Formula; Symmetry; Case; Method; Theoretical band gap [eV]
(10-10) Mg₂RhAl₃ surface; P6₃/mmc; 4.5 Å thick; DFT (r2SCAN); 0.0